{"formula": "AgZnVO4", "sg": "I-4, no. 82", "xc": "r2SCAN", "ΔH_f [eV/atom]": -1.78}